Computed values

Task: estimate the r2SCAN+rVV10 result for zb-GaN:Sr,Ti with Sr on 12.5% and Ti on 12.5% of cation sites (zero pressure, one Ga36Sr6Ti6N48 SQS).
Answer: mean qB(Ga) 1.62 e, mean qB(Ti) 2.01 e, mean qB(Sr) 1.44 e and mean qB(N) -1.65 e

Q: What does r2SCAN+rVV10 give for wz-GaN with Si and compensating vacancies on 6.25% and 2.08% of the cation lattice sites, respectively (zero pressure, one Ga44Si3N48 SQS)?
A: The mean qB(Ga) is 1.67 e, the mean qB(Si) is 3.15 e and the mean qB(N) is -1.73 e.

Task: estimate the r2SCAN+rVV10 result for wurtzite GaN alloyed with In at 4.17% of the cation sites (zero pressure, one Ga46In2N48 SQS).
Answer: mean qB(Ga) 1.67 e, mean qB(In) 1.58 e and mean qB(N) -1.66 e

Task: estimate the r2SCAN+rVV10 result for rock salt GaN with Er on 50% of the cation sites (stress-free, one quasi-random Ga24Er24N48 cell).
Answer: mean qB(Ga) 1.58 e, mean qB(Er) 1.95 e and mean qB(N) -1.76 e